Computed values

formula	theory	remark	result
gas-phase reaction Ru(CO)4(NH3) → Ru(CO)4 + NH3	ωB97M-V//PBE0-D3(BJ)	this method missed its lab check	reaction free energy at 500 K and 1 bar 11 kJ mol⁻¹
the gas-phase reaction ZnCl2(NH3) → ZnCl2 + NH3	ωB97M-V//PBE0-D3(BJ)	not checked against measurements	reaction free energy at 500 K and 1 bar 29 kJ mol⁻¹; reaction free energy at 700 K and 1 bar 7 kJ mol⁻¹